Computed values

When a W atom occupying a Hf lattice site in HfZrTi2N4 (#166) (1/4 substitution) is calculated with HSE06, the density of electronic states g(E) within roughly 0.4 eV on either side of the Fermi level is 0.310 states/eV per atom.